Simulation summary

At the r2SCAN level, an O atom (bonded to 1 In, 1 Ga and 1 Zn; 2.51 Å from the defect) at an O vacancy holding one H (charge -1; as H on metal; the missing O was bonded to 2 In, 1 Ga and 1 Zn; nearest metals Zn at 1.6 Å, Ga at 2.2 Å, In at 2.4 Å, Ga at 3.1 Å and In at 3.3 Å) in InGaZnO4 (amorphous) (remark: such values missed their lab check; a learned potential made the glass; metals trap two of the electrons, and in HSE06 such forms are almost never as stable as charge +1) shows a ¹⁷O QCC (C_Q) of 2.75 MHz and an asymmetry η_Q of the quadrupole coupling tensor of 0.41.